Calculated properties

We ran Tersoff (force field) on GeSi3 in No. 10 (uniaxial strain ε = -0.5% along [100]) and found that its wavenumber of the lowest-lying optical phonon at the Brillouin zone centre (negative if imaginary) is 134.0 cm⁻¹.
We ran PET-OMat-S (machine-learned potential) on RuV3O8 in Cmmm (remark: doubtful: it relaxed to a cell whose proportions differ from the given one's by over 8%) and found that its wavenumber of the lowest-lying optical phonon at the Brillouin zone centre (negative if imaginary) is 169.5 cm⁻¹.
We ran GFN1-xTB (tight binding) on WMoSe4 in No. 187 (+2.4% (0001) biaxial strain, out-of-plane dimension fixed) and found that its wavenumber of the lowest-lying optical phonon at the Brillouin zone centre (negative if imaginary) is 16.52 cm⁻¹.
When L12 ZrIr3 in Pm-3m is calculated with PET-OMat-S (machine-learned potential), the wavenumber of the lowest-lying optical phonon at the Brillouin zone centre (negative if imaginary) is 131.1 cm⁻¹.
When GaAl5P5Sb in No. 8 is calculated with PET-OMat-S (machine-learned potential), the wavenumber of the lowest-lying optical phonon at the Brillouin zone centre (negative if imaginary) is 59.74 cm⁻¹.
When Ni3Ag4 in No. 139 is calculated with MACE-MPA-0 (machine-learned potential), the wavenumber of the lowest-lying optical phonon at the Brillouin zone centre (negative if imaginary) is 51.47 cm⁻¹.
When Nb2HfO6 in No. 136 is calculated with PET-OMat-S (machine-learned potential), the wavenumber of the lowest-lying optical phonon at the Brillouin zone centre (negative if imaginary) is -39.47 cm⁻¹.
When CdAl in R-3m is calculated with PBE (remark: doubtful: the k-mesh, or the interpolation on it, may be too coarse), the wavenumber of the lowest-lying optical phonon at the Brillouin zone centre (negative if imaginary) is 54.43 cm⁻¹.